First-principles data

According to DD-r²SCAN, O-site N in anatase TiO2 (total magnetic moment 0 μB for q = +5 and 1 μB for q = +4) (remark: it has rearranged away from the named sites; one charge is never the lowest (negative U); such values missed their lab check) has a vertical emission energy if radiative (electron capture at charge +5) of 0.21 eV and a vertical photoionization energy (electron release from charge +4) of 3.26 eV.

According to hybrid DFT (HSE06), a defect pair of interstitial Li and O-site N in alpha-quartz SiO2 in P3221 (total magnetic moment 1 μB for q = +1 and 0 μB for q = 0) (remark: such barriers missed their lab check, and real ones can be far lower) has a classical capture barrier from the configuration-coordinate curves (hole capture at charge 0) of 0.23 eV and a Marcus capture barrier (hole capture at charge 0) of 0.18 eV.

According to PW6B95-D3(BJ)//ωB97X-D3(BJ), the entrance-channel complex of the gas-phase MoOCl3F + HF → MoOCl2F2 + HCl protolysis (singlet spin state) (remark: not checked against measurements) has an enthalpy at 298 K relative to the separated reactants of -25.9 kJ/mol.

According to DFT (r2SCAN), interstitial Ag in rhombohedral LaAlO3 in R-3c (in the energetically most favorable arrangement on its migration route) (remark: rough, as the host's stress is far from linear; a rival form or path lies close; not checked against measurements) has a relaxation volume (charge +1, Fermi level at the valence band top) of 23.9 Å³ and a relaxation volume (charge +1, Fermi level at the conduction band bottom) of 23.0 Å³.

According to hybrid DFT (HSE06), Al-site Cu in AlSb (remark: this method missed its lab check on levels) has an emission width at 300 K (electron capture at charge -1) of 0.20 eV.

According to LC-ωPBE-D3(BJ)/SMD//B3LYP-D4, aqueous-phase Si–Cl bond breaking by F⁻ attack on a Si(SiH3)3–Cl cluster representing silicon after halogen etching (1 extra explicit H2O, 1 M etchant, associative mechanism) (remark: this method missed its lab check; no saddle was found, so a constrained structure stands in for it; with so few waters the separated reactants lie too high, so the etchant seems too reactive) has a Gibbs energy of the first transition state relative to the separated reactants (Si-F forms, 25 °C) of 27.9 kJ/mol and a Gibbs energy of the second transition state relative to the separated reactants (Si-Cl breaks, 25 °C) of -51.5 kJ/mol.

At the DFT (r2SCAN) level, a defect pair of Zr-site Y and Zr-site Al in baddeleyite (ZrO2) (charge state -2) shows a Bader charge of O (one atom 3.0 Å from the defect's centre) of -1.36 e, a Bader charge of O (one atom 3.1 Å from the defect's centre, the lower in value of 2 sorts there) of -1.43 e, a Bader charge of O (mean over 2 atoms 3.1 Å from the defect's centre, the higher in value of 2 sorts there) of -1.32 e, a Bader charge of O (one atom 3.4 Å from the defect's centre) of -1.30 e, a Bader charge of O (one atom 3.5 Å from the defect's centre) of -1.43 e and a Bader charge of O (mean over 2 atoms 3.9 Å from the defect's centre) of -1.39 e.

According to r²SCAN with half a core hole, an O atom (neighbours Ga at 1.85 Å (which has 4 O), Ga at 1.95 Å (4 O), In at 2.19 Å (6 O), Zn at 2.29 Å (4 O)) in amorphous In-Ga-Zn oxide (In:Ga:Zn = 2:1:1) (defect-free, quenched sample 8, 1 eV broadening, energy scale calibrated to ZnO's measured peak) (remark: such values missed their lab check; a learned potential made the glass) has an onset of the O K-edge absorption (where the cross-section reaches 0.25 Mb) of 532.52 eV, a centroid of the O K-edge absorption (over 528 to 548 eV) of 538.95 eV, a peak energy of the O K-edge absorption (1st of 2 peaks) of 534.8 eV and a peak energy of the O K-edge absorption (2nd of 2 peaks) of 540.7 eV.

At the ωB97M-V//r²SCAN+rVV10 level, the etch reaction GaF3(s) + NH3(g) → GaF2(NH2)(g) + HF(g) of bulk solid GaF3 in R-3c (remark: only r2SCAN+rVV10 has a lab check's verdict) shows an overall reaction energy per atom removed of 2.97 eV.

At the HSE06 on r²SCAN geometries level, a Ga atom (bonded to 4 O and 1 H; to 5 O without the defect; 1.74 Å from the defect) at an O vacancy holding two H (charge +2; as one H on metal and a hydroxyl; the missing O was bonded to 3 Ga; nearest metals Ga at 1.8 Å, Ga at 1.9 Å, Ga at 2.3 Å, Ga at 3.0 Å and Ga at 3.7 Å) in amorphous Ga2O3 (remark: such values missed their lab check; a learned potential made the glass) shows a quadrupole coupling C_Q of ⁷¹Ga of -9.5 MHz.

At the optB88-vdW on rev-vdW-DF2 geometries level, an ordered monolayer of the phosphonic acid C6H2F5O3P (R-PO(OH)2 → RPO3H* + ½ H2, R = pentafluorophenyl) on bare (110)-oriented tungsten surface (coverage 3.54 molecules nm⁻², 2 per surface cell) (remark: not checked against measurements) shows a reaction energy per molecule (from the uncoated surface and the gas, negative if favourable) of -3.24 eV.

According to DD-PBE0 on HSE06 geometries, a defect pair of Al-site Ca and N-site C in AlN (charge -1, spin 1/2, about C3v symmetry, nucleus: Al with 4 N at 1.87 to 1.89 Å, 4.16 Å from the atom with the most spin, mean of 6 alike) (remark: the isotropic part lacks core polarization) has an isotropic ²⁷Al hyperfine coupling a of 1.06 MHz and an axial ²⁷Al hyperfine coupling b (A∥ = a + 2b) of 0.48 MHz.

According to RPBE, Zn at the coincidence-site interface joining W(001) to TiN(001) (areal solute density 1/0.80 nm⁻², commensurate 8:9 surface cells, θ = 45°, ε(TiN) = -0.2%, -0.2%) (remark: the same calculation in r2SCAN missed its lab check; an idealized interface, with no sites tried inside the TiN) has a Rice-Wang change in the work of separation per solute atom (negative if embrittling) (solute on the TiN fracture surface) of 1.41 eV.

According to binary-encounter-Bethe (BEB) theory on G0W0 levels//ωB97X-D3(BJ), gaseous Ru(NMe2) (name: (dimethylamido)ruthenium) (remark: not checked against measurements) has a total electron-impact ionization cross section at 50 eV of 17.4 Å², a total electron-impact ionization cross section at 70 eV of 17.9 Å², a total electron-impact ionization cross section at 100 eV of 17.2 Å², a total electron-impact ionization cross section at 200 eV of 13.5 Å², a total electron-impact ionization cross section at 500 eV of 7.92 Å² and a total electron-impact ionization cross section at 1000 eV of 4.79 Å².

At the harmonic transition-state theory on RPBE//rev-vdW-DF2 level, the reaction RuCp2* → Ru(Cp)* + (Cp)* on Ru(10-15) precovered with 8.9 CO per nm² (periodic surface cell of 1.69 square nanometres) (remark: an adsorbate's ring lies on the surface, and has nearly left its metal; the saddle has no imaginary mode on a rigid slab; may be too fast, as any rise to the separated fragments isn't counted; the reactant is unbound in this method, so this means little) shows a log10 of the forward rate constant in s⁻¹ (200 °C) of 0.5, a log10 of the forward rate constant in s⁻¹ (300 °C) of 2.6 and a log10 of the forward rate constant in s⁻¹ (400 °C) of 4.1.

At the PBEsol ΔSCF on r²SCAN+rVV10 geometries level, a surface Mo atom (bonded to 10 Mo, and to C of the adsorbate; 0.1 Å above the adsorbate-free surface's top heavy atom) beside intact adsorbed CF2 on bare Mo(110) (coverage 0.89 per nm²) (remark: its lab check passed, but had no case like this; at best metastable, as a reacted form is lower) shows a core-level Mo 3d5/2 binding energy (from the Fermi level, calibrated to one measured line) of 227.65 eV and a core-level Mo 3d5/2 binding-energy shift (relative to the substrate's own line) of -0.25 eV.